Calculated properties

When Rh on Al's site in Al8SbAs7 (F-43m) (an ordered alloy, on the 16e site with 3 As + 1 Sb neighbours at a mean 2.49 Å) is calculated with r2SCAN, the distance from the Rh atom to its nearest neighbour, As (charge +2) is 2.39 Å, the displacement of the Rh atom from the lattice site (charge +2) is 0.08 Å, the distance from the Rh atom to its nearest neighbour, As (charge +1) is 2.41 Å, the displacement of the Rh atom from the lattice site (charge +1) is 0.10 Å, the distance from the Rh atom to its nearest neighbour, As (charge -1) is 2.40 Å and the displacement of the Rh atom from the lattice site (charge -1) is 0.24 Å.